Simulation summary

Q: What does DFT-PBEsol give for AlMn3 (I4/mmm, #139)?
A: The net magnetic moment is 0.34 μB/atom.

Task: estimate the LAK result for TaBiFeKO6 (P4mm, #99).
Answer: net magnetic moment 0.35 μB/atom

Task: estimate the DFT-PBEsol result for ZnMn6GeC2 (P4/mmm, #123).
Answer: net magnetic moment 0.86 μB/atom

Q: What does PBE+rVV10L give for L12 Pt3Ni (-3.6% biaxial strain in the (110) plane)?
A: The net magnetic moment is 0.00 μB/atom.

Q: What does rSCAN give for Ni3Fe2Mn (P4/mmm, #123) (+0.5% biaxial strain in the (001) plane)?
A: The net magnetic moment is 1.81 μB/atom.

Q: What does DFT-PBE give for Ni2IrTa3 (Pmma, #51)?
A: The net magnetic moment is 0.00 μB/atom.

Q: What does revTPSS give for CoPt (P-6m2) (on the lattice of CoCu)?
A: The net magnetic moment is 1.02 μB/atom.
As measured, unstrained CoPt (tetragonal, P4/mmm) has a saturation moment per atom of 1.18 μB (low temperature).

Q: What does DFT-PBEsol give for V2MgCaP4 (P4/mmm, #123)?
A: The net magnetic moment is 0.24 μB/atom.

Task: estimate the DFT-PBE result for FeCoB2 (P21/m) (+3% uniaxial strain along [001]).
Answer: net magnetic moment 0.28 μB/atom

Q: What does DFT-r2SCAN give for Mn3NiLi2O8 (R-3m, #166)?
A: The net magnetic moment is 0.00 μB/atom.
Experiment gives LiNi0.5Mn1.5O4 (alloy, spinel) a saturation moment per atom of 0.469 μB (4.2 K).

Task: estimate the WC result for CaCu5-type Ni5La (P6/mmm, #191).
Answer: net magnetic moment 0.19 μB/atom

Q: What does DFT-PBEsol give for TaFePb2O6 (Fm-3m, #225) (+3% uniaxial strain along [111], other dimensions held) (remark: not the ground state)?
A: The net magnetic moment is 0.50 μB/atom.

Task: estimate the SCAN result for CrYO4 (I41/a, #88) (-2% biaxial strain in the (001) plane).
Answer: net magnetic moment 0.17 μB/atom

Task: estimate the DFT (LDA) result for VWHf2O8 (Cmmm, #65).
Answer: net magnetic moment 0.21 μB/atom

Task: estimate the DFT-PBEsol result for Pb2CuTeO6 (I4/m) (+2% biaxial strain in the (001) plane, other dimensions held).
Answer: net magnetic moment 0.10 μB/atom

Task: estimate the DFT-r2SCAN result for MgMnSnO4 (Imma).
Answer: net magnetic moment 0.00 μB/atom

Task: estimate the WC result for Sn6Mn6Hf (P6/mmm, #191).
Answer: net magnetic moment 1.00 μB/atom

Task: estimate the rev-vdW-DF2 result for PtMoZrSe6 (R3, #146).
Answer: net magnetic moment 0.22 μB/atom

Task: estimate the DFT-PBE result for LaFeO2S (P4/mmm).
Answer: net magnetic moment 0.67 μB/atom

Q: What does DFT-PBE give for FeNdO3 (Pm-3m, #221) (at 10 GPa) (remark: not the ground state)?
A: The net magnetic moment is 0.63 μB/atom.

Task: estimate the DFT-PBE result for FeCoGeSi (P21) (+1.5% biaxial strain in the (001) plane, other dimensions held).
Answer: net magnetic moment 0.27 μB/atom

Task: estimate the DFT-PBE result for Cr2NaKF8 (Immm, #71).
Answer: net magnetic moment 0.50 μB/atom

Task: estimate the LDA (VWN) result for a sheet of MnTe.
Answer: net magnetic moment 0.71 μB/atom

Q: What does revTPSS give for CuZnO2 (P-4m2)?
A: The net magnetic moment is 0.24 μB/atom.

Task: estimate the DFT-r2SCAN result for V2Tl2MnO8 (P4bm, #100).
Answer: net magnetic moment 0.23 μB/atom

Task: estimate the PBE+D3(BJ) result for VMoS3Se (P3m1).
Answer: net magnetic moment 0.13 μB/atom

Q: What does DFT-PBE give for PdNi2Co (Cmmm, #65) (on the lattice of CoNi2Cu)?
A: The net magnetic moment is 0.83 μB/atom.

Q: What does r²SCAN+rVV10 give for huebnerite WMnO4 (+1.5% biaxial strain in the (100) plane)?
A: The net magnetic moment is 0.83 μB/atom.

Q: What does rSCAN give for CrLiPBr (P3m1, #156) (+4.5% biaxial strain in the (0001) plane)?
A: The net magnetic moment is 0.75 μB/atom.

Q: What does PW91 give for Mn2PI (P-6m2) (remark: not the ground state)?
A: The net magnetic moment is 2.05 μB/atom.

Q: What does PBEsol+U give for AlFeLa2O6 (Fm-3m, #225) (at 2.5 GPa)?
A: The net magnetic moment is 0.50 μB/atom.

Task: estimate the DFT-PBEsol result for MnZnTe2 (Pmmm, #47) (+0.75% biaxial strain in the (010) plane).
Answer: net magnetic moment 0.00 μB/atom